TmCu4Al8 (space group I4/mmm), (001) face, slab: large / r²SCAN / F adsorption energy (r2SCAN): -1.619 eV
Hf3Zr2Ge3 (space group Cmcm), slab: large / r²SCAN (remark: −3.33 eV and −3.32 eV on other faces) / F adsorption energy (r2SCAN): -3.092 eV
MgZr4N5 (space group I4/m), (001) face / r²SCAN / F adsorption energy (r2SCAN): -2.389 eV
Hf4CuGe4 (space group C2/m), (11-2) face / r²SCAN / F adsorption energy (r2SCAN): -1.95 eV
ScHfN2 (space group R-3m), (10-14) surface, slab: large / r²SCAN / F adsorption energy (r2SCAN): -2.432 eV
Pt5ZnAl2 (space group Cmmm), (111) surface, slab: large / r²SCAN / F adsorption energy (r2SCAN): -1.417 eV
TaNiB2 (space group Pnma) / r²SCAN / F adsorption energy (r2SCAN): -1.638 eV
Fe3CoB4 (space group Pm), (012) surface / r²SCAN / F adsorption energy (r2SCAN): -0.847 eV
LuRu (space group Pm-3m), (110) face / r²SCAN / F adsorption energy (r2SCAN): -2.428 eV
HfCoGe (space group Pnma), (210) face, slab: large / r²SCAN / F adsorption energy (r2SCAN): -2.103 eV
YPt3Al2 (space group P63/mmc), (0001) face / r²SCAN / F adsorption energy (r2SCAN): -3.022 eV
NiPdSn2 (space group P21/m), (11-1) face / r²SCAN / F adsorption energy (r2SCAN): -0.685 eV